Simulation summary

orthorhombic MgCN$_{2}$ (magnesium cyanamide) (space group Pnma), (010) face, 4.9-Å-thick slab
functional: PET-MAD-S 1.6 (machine-learned potential)
surface energy γ: 0.86 J/m²

orthorhombic In$_{2}$Al(010) (space group Fddd), 9.7-Å-thick slab
functional: vdW-DF
remark: doubtful: it includes the strain energy of another functional's geometry
surface energy γ: 0.38 J/m²

SrZnGa2 (space group Cmcm), (001) surface, 10.1 Å film
functional: r²SCAN
surface energy γ: 0.95 J/m²

orthorhombic K$_{2}$PdS$_{2}$(010) (space group Cmc2$_{1}$), 17.2-Å-thick slab
functional: AM05
remark: doubtful: it includes the strain energy of another functional's geometry
surface energy γ: 0.54 J/m²

tetragonal WFePt$_{2}$(100) (space group I4/mmm), 3.8-Å-thick slab
functional: r²SCAN
remark: doubtful: it includes the strain energy of another functional's geometry
surface energy γ: 2.40 J/m²

orthorhombic Pb$_{4}$SnTe$_{5}$(100) (space group Immm), 6.8-Å-thick slab
functional: r²SCAN
surface energy γ: 0.45 J/m²

tetragonal CaNi$_{4}$Sn$_{6}$(001) (space group I-42m), 4.7-Å-thick slab
functional: GAM
remark: doubtful: it includes the strain energy of another functional's geometry
surface energy γ: 0.59 J/m²

monoclinic ScAlO$_{3}$ (scandium aluminate) (space group P2$_{1}$/m), (010) face, 6.5-Å-thick slab
functional: r²SCAN
surface energy γ: 1.61 J/m²

L1₂-ordered Pd$_{3}$Ag(311), 10.6-Å-thick slab
functional: EAM (force field)
surface energy γ: 1.58 J/m²

tetragonal VPdAu(110) (space group I4mm), 3.9-Å-thick slab
functional: r²SCAN
remark: doubtful
surface energy γ: 1.55 J/m²

Ba2SrMg (space group P4/mmm), (110) surface, 18.3 Å film
functional: GGA-PBEsol
surface energy γ: 0.41 J/m²

RbKAuAs (space group Ama2), (110) surface, 4.9 Å film
functional: GGA-PBEsol
surface energy γ: 0.42 J/m²